Crystal; Case; Functional; Energy relative to the unstrained cell [meV/atom]; Uniaxial stress, positive in tension [GPa]
wurtzite boron nitride; +1% [0001] uniaxial strain; non-SCC DFTB (tight binding); 1.318; 6.503